Calculated properties

formula & system & method & remark & infrared band strength per cell for out-of-plane polarisation [km/mol] \\
\hline
low-cristobalite SiO2(101) (single-silanol coverage: 4.9 nm⁻²) & band of the torsion of OH bonded to Hf (one mode per cell) at the reacting site before the step O-Hf(C5H5)(NMe2)(OH)* + H2O → O-Hf(C5H5)(OH)2* + HNMe2 (earlier: HfCp(NMe2)3 binds at O-H and loses NMe2 as HNMe2, then H2O replaces the grafted group's NMe2 with OH, releasing HNMe2), cell area 1.6 nm² & r2SCAN+rVV10 & not checked against measurements; less sure, as it couples to atoms that were held & 45 \\